* trigonal KLa2PaO6 (space group P-3m1), temperature: 300: Boltzmann equation in r²SCAN mean lattice thermal conductivity at 300 K by the Boltzmann equation in r2SCAN 4.69 W/(m K)
* tetragonal YOBr (space group P4/nmm), temperature: 300: Boltzmann equation in r²SCAN+rVV10 mean lattice thermal conductivity at 300 K by the Boltzmann equation in r2SCAN 5.92 W/(m K), lattice thermal conductivity in its worst direction at 300 K by the Boltzmann equation in r2SCAN 1.11 W/(m K), ratio of the lattice thermal conductivity in r2SCAN with dispersion forces at 300 K in the best direction to that in the worst 7.5, mean width of the phonons, as a share of their frequency, in r2SCAN with dispersion forces at 300 K 1.7 %, share of the lattice thermal conductivity that is tunnelling between modes at 300 K by the Boltzmann equation in r2SCAN 2 %
* BaB2S4 (space group I422), temperature: 300: Boltzmann equation in r²SCAN mean lattice thermal conductivity at 300 K by the Boltzmann equation in r2SCAN 8.91 W/(m K)
* RaNbVN4 (space group I4mm), temperature: 300: Boltzmann equation in r²SCAN mean lattice thermal conductivity at 300 K by the Boltzmann equation in r2SCAN 2.89 W/(m K)
* wolframite-type GaTaO4, temperature: 300, grain: 20: Boltzmann equation in r²SCAN mean lattice thermal conductivity at 300 K by the Boltzmann equation in r2SCAN 9.62 W/(m K), lattice thermal conductivity in r2SCAN at 300 K in grains of 20 nm 4.2 W/(m K)
* tetragonal SrZnF4 (space group I4_1/a), temperature: 300: Boltzmann equation in r²SCAN mean lattice thermal conductivity at 300 K by the Boltzmann equation in r2SCAN 1.88 W/(m K)
* rhombohedral Rh2O3 (space group R-3c): Boltzmann equation in r²SCAN mean lattice thermal conductivity at 300 K by the Boltzmann equation in r2SCAN 66.58 W/(m K), lattice thermal conductivity in r2SCAN at 300 K in grains of 20 nm 11.0 W/(m K)
* orthorhombic Hg2CdTe2I2 (space group I2_12_12_1), temperature: 300: Boltzmann equation in r²SCAN+rVV10 mean lattice thermal conductivity at 300 K by the Boltzmann equation in r2SCAN 0.22 W/(m K)
* orthorhombic K2TiO3 (space group Cmcm), temperature: 300: Boltzmann equation in r²SCAN mean lattice thermal conductivity at 300 K by the Boltzmann equation in r2SCAN 2.44 W/(m K)
* Na2AgSb (space group Cmcm): Boltzmann equation in r²SCAN+rVV10 mean lattice thermal conductivity at 300 K by the Boltzmann equation in r2SCAN 1.41 W/(m K)
* rhombohedral TlCa6Cl13 (space group R-3), temperature: 300: Boltzmann equation in r²SCAN mean lattice thermal conductivity at 300 K by the Boltzmann equation in r2SCAN 0.52 W/(m K)
* rhombohedral SmOI (space group R-3m), temperature: 300: Boltzmann equation in r²SCAN+rVV10 mean lattice thermal conductivity at 300 K by the Boltzmann equation in r2SCAN 8.70 W/(m K), lattice thermal conductivity in its worst direction at 300 K by the Boltzmann equation in r2SCAN 1.40 W/(m K), ratio of the lattice thermal conductivity in r2SCAN with dispersion forces at 300 K in the best direction to that in the worst 8.8, mean width of the phonons, as a share of their frequency, in r2SCAN with dispersion forces at 300 K 1.3 %, share of the lattice thermal conductivity that is tunnelling between modes at 300 K by the Boltzmann equation in r2SCAN 1 %